Computed values

compound & symmetry & system & theory & DOS within ~0.2 eV of EF [states/eV per atom] \\
\hline
Zr2Nb2C3(001) surface & No. 12 & 10.7 Å film & PBEsol & 0.642 \\
Hf2Ta3 & - & (001) surface slab, about 9 Å thick ({433} on the underlying cubic axes) & WC & 1.188 \\